DFT results

## (10-11)-oriented Al8Sr14Ge3 surface (space group R-3, No. 148), half a plane of Sr termination above Sr, from the bulk band edges
HSE06 hybrid DFT results
VBM depth below vacuum: 2.97 eV